formula & symmetry & system & method & volume [Å3/atom] \\
\hline
Cu2GeS2Se & Imm2 & +0.5% biaxial strain in the (001) plane & r2SCAN+D3(BJ)-ATM & 19 \\